First-principles data

- Mn6InGaC2 (space group P4/mmm): MACE-MPA-0 (machine-learned potential) elastic constant C44 85.36 GPa